{"formula": "Sn2Te3", "sg": "R-3m, No. 166", "xc": "r2SCAN meta-GGA", "shear elastic modulus [GPa]": 6, "modulus of elasticity [GPa]": 17}
{"formula": "RaNb2O6", "sg": "C2221, No. 20", "xc": "r2SCAN meta-GGA", "shear elastic modulus [GPa]": 59, "modulus of elasticity [GPa]": 148}
{"formula": "Zn5Te4Se", "sg": "P3m1, No. 156", "xc": "r²SCAN+rVV10", "shear elastic modulus [GPa]": 25, "modulus of elasticity [GPa]": 65}
{"formula": "TiCo4Al3", "sg": "R-3m, No. 166", "xc": "r2SCAN meta-GGA", "shear elastic modulus [GPa]": 120, "modulus of elasticity [GPa]": 294}
{"formula": "Fe2Co3Ga", "sg": "P-62m, No. 189", "xc": "r2SCAN meta-GGA", "shear elastic modulus [GPa]": 51, "modulus of elasticity [GPa]": 141}
{"formula": "HfTi2O6", "sg": "C2/m, No. 12", "xc": "r2SCAN meta-GGA", "shear elastic modulus [GPa]": 78, "modulus of elasticity [GPa]": 203}
{"formula": "NaSn4S8", "sg": "C2/m, No. 12", "xc": "r²SCAN+rVV10", "shear elastic modulus [GPa]": 15, "modulus of elasticity [GPa]": 39}
{"formula": "Mg3ZnGa3", "sg": "C2/m, No. 12", "xc": "DFT (PBEsol)", "shear elastic modulus [GPa]": 20, "modulus of elasticity [GPa]": 54}